- Fe₂Co₃ (space group P3m1): AM05 density of states within about 0.4 eV of the Fermi level 1.533 states/eV per atom, spin polarisation near the Fermi level 1.24 %, largest spin moment on one atom 1.910 μB
- Ta3Co (space group Pm-3n): GGA-PBEsol density of states within about 0.4 eV of the Fermi level 0.775 states/eV per atom
- La2AgSi3 (space group P-6m2), neutral O interstitial, 24-atom cell: HSE density of states within about 0.4 eV of the Fermi level 0.364 states/eV per atom
- NbCrN (space group P4/nmm): vdW-DF3-opt1 density of states within about 0.4 eV of the Fermi level 0.393 states/eV per atom
- Ta₁₂MoW₅ (space group P1̄), two solute atoms near each other: r2SCAN+SOC density of states within about 0.4 eV of the Fermi level 0.937 states/eV per atom
- L21 MnCo₂Al, substitutional bismuth impurity at the manganese site (Bi_Mn), 1/8 substitution: GGA-PBEsol density of states within about 0.4 eV of the Fermi level 0.596 states/eV per atom, spin polarisation near the Fermi level 64.59 %, net spin moment of the cell 30.04 μB, largest spin moment on one atom 2.763 μB
- La₅ZnPb₃ (space group P6₃/mcm), neutral lanthanum-on-zinc antisite (La_Zn), simulation box of 36 atoms: GGA-PBEsol density of states within about 0.4 eV of the Fermi level 1.142 states/eV per atom
- ζ′-Au₅Sn, substitutional tungsten impurity at the gold site (W_Au) (next to 9 Au and 3 Sn), 1/20 substitution: HSE density of states within about 0.4 eV of the Fermi level 0.301 states/eV per atom